Simulation summary

At the rev-vdW-DF2 level, SiH4 adsorbed on Ni-terminated δ-Ni2Si(100) (axes b < a < c) precovered with 1.9 (EtCp) per nm² (1.57 nm² cell) (remark: this method missed its lab check on clean surfaces; it may split as it lands) shows an adsorption energy, with more negative values meaning stronger binding of -1.33 eV.
At the RPBE-D3//r2SCAN+rVV10 level, SiH3(NMe2) adsorbed on bare bixbyite Y2O3(111) (coverage 0.52 per nm², intact) (remark: not checked against measurements) shows an E_ad (negative values indicate attraction to the surface) of -1.31 eV.
At the HSE06-D3//r2SCAN+rVV10 level, MeSH adsorbed on diamond(100)-(2×1), with one H on each dimer atom (molecular adsorption, coverage 0.99 nm⁻²) (remark: not checked against measurements) shows an E_ad (negative values indicate attraction to the surface) of -0.26 eV.
At the RPBE-D3//r2SCAN+rVV10 level, NEt3 adsorbed on hydroxylated monoclinic HfO2(-111), with 2.3 terminal OH and 2.3 bridging OH per nm² (molecular adsorption, coverage 0.76 nm⁻²) (remark: not checked against measurements) shows an E_ad (negative values indicate attraction to the surface) of -0.99 eV.
At the RPBE level, HCHO adsorbed on the clean RuAl(110) surface (molecular adsorption, coverage 1.00 nm⁻²) (remark: the same calculation in r2SCAN+rVV10 missed its lab check) shows an E_ad (negative values indicate attraction to the surface) of -0.98 eV.
At the r2SCAN+rVV10 level, aniline adsorbed on bare θ-TaN(0001), ending in Ta (molecular adsorption, coverage 1.12 nm⁻²) (remark: this method missed its lab check; the surface is metastable, as it has a lower form) shows an E_ad (negative values indicate attraction to the surface) of -4.64 eV.
At the optB88-vdW//rev-vdW-DF2 level, the SiI2/Cu(111) adsorption system (remark: the same calculation in rev-vdW-DF2 missed its lab check; some starts fell apart, so it may be short-lived) shows an adsorption energy, with more negative values meaning stronger binding of -2.24 eV and a formation energy (gas-phase references: HI, SiH4, H2) of -2.37 eV.
At the r2SCAN+rVV10 level, HNMe2 adsorbed on bare β-Mo2N(001) (molecular adsorption, coverage 0.69 nm⁻²) (remark: this method missed its lab check; the surface is metastable, as it has a lower form) shows an E_ad (negative values indicate attraction to the surface) of -1.56 eV.
At the RPBE//rev-vdW-DF2 level, SiH3OH* on Si-terminated Mo3Si(110) (remark: the same calculation in rev-vdW-DF2 missed its lab check) shows an adsorption energy, with more negative values meaning stronger binding of -0.96 eV and a formation energy (gas-phase references: H2O, SiH4, H2) of -1.46 eV.
At the RPBE-D3//r2SCAN+rVV10 level, NH2 on the pristine bixbyite In2O3 (111) surface (molecular adsorption, coverage 0.56 nm⁻²) (remark: not checked against measurements; a self-trapped state could be lower; the gap nearly closes, so it's sensitive to the cell and method; a bond of the surface opens) shows an E_ad (negative values indicate attraction to the surface) of -1.38 eV.
At the RPBE-D3//r2SCAN+rVV10 level, CoCp(CO)2 adsorbed on β-Si3N4(0001) with 6.0 NH2 and 6.0 NH per nm² (molecular adsorption, coverage 0.67 nm⁻²) (remark: not checked against measurements) shows an E_ad (negative values indicate attraction to the surface) of -0.58 eV.
At the r2SCAN+rVV10 level, adsorbed C2H2 on bare Ru(0001) (molecular adsorption, coverage 0.99 nm⁻²) (remark: this method missed its lab check) shows an E_ad (negative values indicate attraction to the surface) of -3.46 eV.
At the RPBE-D3//r2SCAN+rVV10 level, SiH3(NMe2) adsorbed on hydroxylated hexagonal La2O3(0001), with 10.0 OH per nm² (molecular adsorption, coverage 0.83 nm⁻²) (remark: not checked against measurements; one of several forms of this termination; the surface is metastable, as it has a lower form) shows an E_ad (negative values indicate attraction to the surface) of -0.74 eV.
At the RPBE-D3//r2SCAN+rVV10 level, Si2H6 on bare alpha-Al2O3(0001) (molecular adsorption, coverage 0.73 nm⁻²) (remark: not checked against measurements; at best metastable, as a reacted form is lower in r2SCAN+rVV10) shows an E_ad (negative values indicate attraction to the surface) of -0.73 eV.
According to rev-vdW-DF2//r2SCAN+rVV10, TiBr4 adsorbed on OH-terminated amorphous SiO2 (4.1 OH nm⁻²) (molecular adsorption, coverage 0.69 nm⁻²) (remark: the same calculation in r2SCAN+rVV10 missed its lab check; one small patch, and a learned potential made the glass; the surface is metastable, as it has a lower form) has an E_ad (negative values indicate attraction to the surface) of -0.62 eV.
According to ωB97M-V//r2SCAN+rVV10, SiMe3F adsorbed on a free monolayer of MoS2 (coverage 0.72 per nm², intact) (remark: not checked against measurements) has an E_ad (negative values indicate attraction to the surface) of -0.40 eV.
According to RPBE, SiH4 on θ = 0.5 ML O (threefold hollows, 2×1) on Mo(110) (molecular adsorption, coverage 0.89 nm⁻²) (remark: not checked against measurements; at best metastable, as a reacted form is lower in r2SCAN+rVV10) has an E_ad (negative values indicate attraction to the surface) of -0.02 eV.
According to RPBE-D3//r2SCAN+rVV10, Pt(MeCp)Me3 adsorbed on amorphous InGaZnO4 with 6.9 OH per nm² (molecular adsorption, coverage 0.86 nm⁻²) (remark: not checked against measurements; one small patch, and a learned potential made the glass; the surface is metastable, as it has a lower form) has an E_ad (negative values indicate attraction to the surface) of -0.95 eV.
At the RPBE-D3//r2SCAN+rVV10 level, HF adsorbed on monolayer WSe2 (freestanding) (molecular adsorption, coverage 0.66 nm⁻²) (remark: not checked against measurements) shows an E_ad (negative values indicate attraction to the surface) of -0.15 eV.
At the r2SCAN+rVV10//rev-vdW-DF2 level, NiF2 adsorbed on Ni/Si-terminated NiSi(010) (axes b < a < c) (remark: the same calculation in rev-vdW-DF2 missed its lab check; some starts fell apart, so it may be short-lived) shows an adsorption energy, with more negative values meaning stronger binding of -3.17 eV and a formation energy referenced to solid Ni and gas-phase HF and H2 of -0.96 eV.
According to rev-vdW-DF2, SiCl3CH3 adsorption on Si-terminated MnP-type RhSi(011), axes ordered b < a < c (remark: this method missed its lab check) has an adsorption energy, with more negative values meaning stronger binding of -0.47 eV and an E_form using CH4, SiH4, HCl and H2 gases as references of -2.85 eV.
At the HSE06-D3//r2SCAN+rVV10 level, atomic H adsorbed on GaN(0001), with three F for every four top Ga atoms (at an adsorbate coverage of 0.95 per square nanometre) (remark: not checked against measurements; distant slab atoms move, so it may depend on the cell's size; the slab has an unscreened polarization field; a bond of the surface opens) shows an E_ad (negative values indicate attraction to the surface) of -1.47 eV and an energy of adsorption from half an isolated H2 molecule of 0.79 eV.
At the r2SCAN+rVV10 level, AlCl3 on pristine β-Mo2N-type tetragonal W2N(001) (molecular adsorption, coverage 0.68 nm⁻²) (remark: this method missed its lab check; counts from the monomer, though the vapour can be largely dimers; the surface is metastable, as it has a lower form; at best metastable, as a reacted form is lower in r2SCAN+rVV10) shows an E_ad (negative values indicate attraction to the surface) of -3.77 eV.
At the optB88-vdW//rev-vdW-DF2 level, SiH3F* on Si-terminated Mo5Si3(110) (remark: the same calculation in rev-vdW-DF2 missed its lab check) shows an adsorption energy, with more negative values meaning stronger binding of -1.13 eV and a formation energy (gas-phase references: HF, SiH4, H2) of -2.29 eV.